a-InGaZnO4 (cooling rate 270 K/ps), O atom (bonded to 1 In and 2 Ga; 2.93 Å from the defect) at interstitial H (charge -1; as H on metal; nearest metals Ga at 1.6 Å, Ga at 2.2 Å, In at 2.2 Å, Ga at 2.8 Å and Zn at 3.0 Å) by DFT-r2SCAN (remark: such values missed their lab check; a learned potential made the glass; usually not the lowest form at this charge) -> ¹⁷O quadrupolar coupling constant C_Q 5.16 MHz, EFG asymmetry parameter η 0.88
gallium-doped ZrO2 in the polar Pca2_1 phase, Ga on 6.25% of cation sites with compensating V_O on 1.56% of O sites, (111) film at -1% biaxial strain, one quasi-random Zr30Ga2O63 cell, single domain, axis 1 the long one and 3 along the polarization as counted from fluorite by DFT (LDA) (remark: not checked against measurements; the polar phase is strongly distorted) -> e31 2.20 C/m2, e32 -2.59 C/m2, e15 0.01 C/m2, e24 1.83 C/m2
Al_n (n = 4) on O-precovered Ru(0001) (¼ ML O in hcp hollows, 2×2 periodicity), lowest heaped or upright form by r²SCAN+rVV10 (remark: the slab's magnetism may be an artefact) -> shortest intracluster Al–Al distance 2.53 angstrom, shortest bond length to surface O 1.80 angstrom, cluster charge by Bader (QTAIM) partitioning 3.77 e, net spin magnetization of the cluster by Hirshfeld partitioning 0.0 Bohr magnetons, cluster adhesion energy referenced to the unrelaxed gas-phase cluster in its supported shape (positive means bound) 9.89 eV
diamond-cubic Ge, substitutional Sr, with the pure elements as reservoirs by DFT-HSE06 (remark: an unsure finite-size correction; not checked against measurements) -> defect formation enthalpy with the Fermi energy at midgap 2.33 eV, favoured charge state with the Fermi energy at the middle of the band gap -2 e, E_f(q = -2, EF = E_VBM) 3.09 eV